First-principles data

At the r2SCAN meta-GGA level, Mn4Ni7Zn [P4/mmm] shows a largest atomic moment of 3.64 μB, a magnetisation of 0.49 T, a size of the spin polarisation at Fermi level of 37 % and a lead of parallel spins over the best other order of -68 meV per magnetic atom.